PBEsol predicts that trigonal Al6P2As3Sb [#156] has a v_t (polycrystal) of 3.309 km s⁻¹ and a Debye temperature from elastic constants of 386.1 K.
PBEsol gives tetragonal InCuSr2O3S [#129] (-0.8% biaxial strain in the (001) plane) (remark: without LO-TO splitting) a maximum zone-center phonon frequency (no LO-TO splitting) of 670 cm⁻¹.
PBEsol gives hexagonal GaHf2N [#194] (+0.5% uniaxial strain along [1-100]) a D(E) averaged from about 0.2 eV below to about 0.2 eV above E_F of 0.296 states/eV per atom, a strain energy per atom of 0.296 meV atom⁻¹ and a uniaxial stress (tension positive) of 1.281 GPa.
GFN1-xTB (tight binding) gives trigonal SnC6Si [#156] a frequency of the lowest Γ-point optical mode (negative values denote imaginary frequencies) of 68.50 cm⁻¹.